First-principles data

formula  space group  theory  result
CaRuO4  P-1  r2SCAN meta-GGA  elastic constant (C44) 34.5 GPa; elastic constant (C55) 41.2 GPa; elastic constant (C66) 49.5 GPa; elastic constant (C14) 2.7 GPa; elastic constant (C15) -15.4 GPa; elastic constant (C16) -9.4 GPa
Mg5Rh6Ga  Immm  r2SCAN meta-GGA  volume 14 Å³/atom
Ni$_2$Y$_3$Si$_3$  Cmcm  r2SCAN meta-GGA  mean Bader basin volume (Y) 15.3 Å³; mean Bader basin volume (Ni) 16.9 Å³; mean Bader basin volume (Si) 22.0 Å³
GdSiBO$_5$  P3$_1$  r2SCAN meta-GGA  distance to the valence top of the other spin 0.01 eV
PtY$_4$Te$_3$  Cmmm  r2SCAN+rVV10  plasma frequency 2.35 eV; rms Fermi velocity 3.33 ×10⁵ m/s; resistivity times mean free path 32.5 ×10⁻¹⁶ Ω m²; lowest plasma frequency 1.95 eV; highest plasma frequency 2.66 eV; resistivity times mean free path along best axis 26.3 ×10⁻¹⁶ Ω m²
Ir$_4$Dy$_5$Si$_{10}$  P4/mbm  r2SCAN meta-GGA  density 9.17 g/cm³
NaTi4O8  P-1  r2SCAN+U  effective density of valence states at 300 K 3.6e+20 per cm³; distance to the next valence band of its spin 0.00 eV
AlRhSc$_2$  Fm$\bar{3}$m  r2SCAN meta-GGA  absorption of a small sphere in water (400 to 700 nm) 14 μm²/μm³; absorption of a small sphere in water (700 to 1350 nm) 9.9 μm²/μm³
Cu$_3$RhSc$_4$  Pmmm  r2SCAN meta-GGA  shear modulus 41.7 GPa; Young's modulus 111 GPa; Poisson ratio 0.33; density 5.83 g/cm³; hydrostatic bulk modulus 107 GPa; universal anisotropy index 0.27
WYN$_3$  R3c  r2SCAN meta-GGA  volume 12 Å³/atom
Ga$_3$AgPd$_4$La$_2$  P$\bar{4}$m2  r2SCAN meta-GGA  reflectance (450 nm) 47 %; reflectance (550 nm) 51 %; reflectance (633 nm) 58 %; reflectance (650 nm) 60 %
ZnRb$_3$Cl$_5$  I4/mcm  r2SCAN+rVV10 shifted to the HSE06 gap  refractive index at long wavelengths 1.63; electronic permittivity 2.67; refractive index at 589 nm 1.65; birefringence at long wavelengths 0.004; birefringence at 589 nm 0.004; Abbe number 50